| compound | case | theory | remark | result |
|---|---|---|---|---|
| gaseous Se(SiMe3)2 | name: bis(trimethylsilyl)selenium | ωB97X-D3(BJ) | - | zero-point energy correction 6.154 eV |
| gaseous Zr(NMe2)3 | name: tris(dimethylamido)zirconium | ωB97X-D3(BJ) | - | zero-point energy correction 6.682 eV |
| gaseous GeMe3(NEt2) | name: (diethylamino)trimethylgermane | ωB97X-D3(BJ) | - | zero-point energy correction 6.811 eV |
| gaseous Ti(NEt2) | name: (diethylamido)titanium | ωB97X-D3(BJ) | a ground state's spin is unsure | zero-point energy correction 3.765 eV |
| gaseous Fe(PF3)3 | name: tris(trifluorophosphine)iron | ωB97X-D3(BJ) | - | zero-point energy correction 0.875 eV |
| gaseous WCp(NO)⁻ | quartet, anion of: (cyclopentadienyl)(nitrosyl)tungsten | ωB97X-D3(BJ) | - | zero-point energy correction 2.462 eV |
| gaseous BaH2⁺ | doublet, rearranged, cation of: barium dihydride | ωB97X-D3(BJ) | - | zero-point energy correction 0.317 eV |
| gaseous GeH2(NCMe) | name: (acetonitrile)dihydridogermanium | ωB97X-D3(BJ) | - | zero-point energy correction 1.658 eV |
| gaseous SnH2⁺ | doublet, in loosely held pieces, cation of: tin dihydride | ωB97X-D3(BJ) | - | zero-point energy correction 0.324 eV |
| gaseous Si(NMe2)⁻ | triplet, anion of: (dimethylamido)silicon | ωB97X-D3(BJ) | a ground state's spin is unsure | zero-point energy correction 2.202 eV |
| gaseous AlMe(hfac)⁺ | singlet, cation of: (hexafluoroacetylacetonato)(methyl)aluminium | ωB97X-D3(BJ) | - | zero-point energy correction 2.878 eV |
| gaseous TeF3 | name: tellurium trifluoride | ωB97X-D3(BJ) | - | zero-point energy correction 0.148 eV |
| gaseous LaF2 | name: lanthanum difluoride | ωB97X-D3(BJ) | - | zero-point energy correction 0.074 eV |
| gaseous Te(OEt)2⁺ | doublet, cation of: diethoxotellurium | ωB97X-D3(BJ) | - | zero-point energy correction 3.848 eV |
| gaseous In(MeCp)⁺ | doublet, cation of: (methylcyclopentadienyl)indium | ωB97X-D3(BJ) | a structure keeps a stray imaginary mode | zero-point energy correction 2.964 eV |
| gaseous GeCl3(NSi2H6)⁺ | doublet, cation of: trichloro(disilylamino)germane | ωB97X-D3(BJ) | - | zero-point energy correction 1.663 eV |
| gaseous HfCp(NH2)3⁺ | doublet, cation of: triamido(cyclopentadienyl)hafnium | ωB97X-D3(BJ) | - | zero-point energy correction 4.331 eV |
| gaseous HfCpH3 | name: (cyclopentadienyl)trihydridohafnium | ωB97X-D3(BJ) | - | zero-point energy correction 2.793 eV |
| gaseous SiH2MeCl | name: chloro(methyl)silane | ωB97X-D3(BJ) | - | zero-point energy correction 1.519 eV; lowest vibrational frequency in the harmonic approximation 168 cm^-1; harmonic wavenumber of the highest-frequency mode 3158 cm^-1 |
| gaseous InMe2(OSiMe3) | name: dimethyl(trimethylsiloxo)indium | ωB97X-D3(BJ) | - | zero-point energy correction 5.091 eV |
| gaseous Ti(NEtMe)4⁺ | doublet, cation of: tetrakis(ethylmethylamido)titanium | ωB97X-D3(BJ) | - | zero-point energy correction 12.119 eV |
| gaseous Hf(OiPr)2 | name: diisopropoxohafnium | ωB97X-D3(BJ) | - | zero-point energy correction 5.359 eV |
| gaseous GeH2I | name: iodogermyl radical | ωB97X-D3(BJ) | - | zero-point energy correction 0.406 eV |
| gaseous MoO2(NEtMe)⁺ | singlet, cation of: (ethylmethylamido)dioxomolybdenum | ωB97X-D3(BJ) | - | zero-point energy correction 3.208 eV |
| gaseous Mg(OH)⁺ | singlet, cation of: hydroxomagnesium | ωB97X-D3(BJ) | - | zero-point energy correction 0.321 eV |
| gaseous Al(iPr)Cl2⁻ | doublet, anion of: dichloro(isopropyl)aluminium | ωB97X-D3(BJ) | - | zero-point energy correction 2.601 eV |
| gaseous TiCl4(PMe3)⁻ | doublet, anion of: tetrachloro(trimethylphosphine)titanium | ωB97X-D3(BJ) | - | zero-point energy correction 3.271 eV |
| gaseous TaCl4Br | name: bromotetrachlorotantalum | ωB97X-D3(BJ) | - | zero-point energy correction 0.170 eV; lowest vibrational frequency in the harmonic approximation 52 cm^-1; harmonic wavenumber of the highest-frequency mode 423 cm^-1 |
| gaseous InHFCl⁻ | doublet, anion of: chlorofluorohydridoindium | ωB97X-D3(BJ) | - | zero-point energy correction 0.205 eV |
| gaseous WCl4⁻ | quartet, anion of: tungsten tetrachloride | ωB97X-D3(BJ) | - | zero-point energy correction 0.110 eV; lowest vibrational frequency in the harmonic approximation 24 cm^-1; harmonic wavenumber of the highest-frequency mode 354 cm^-1 |
| gaseous AlH2(NiPr2)⁺ | doublet, cation of: (diisopropylamido)dihydridoaluminium | ωB97X-D3(BJ) | - | zero-point energy correction 5.679 eV |
| gaseous SiCl(NH2) | name: amidochlorosilicon | ωB97X-D3(BJ) | - | zero-point energy correction 0.766 eV; lowest vibrational frequency in the harmonic approximation 269 cm^-1; harmonic wavenumber of the highest-frequency mode 3691 cm^-1 |